Calculated properties

SrZn2Sb2 (P-3m1), (10-10) surface, ending in half a plane of Sr over ZnSb
functional: r2SCAN+rVV10
surface energy: 0.70 J/m²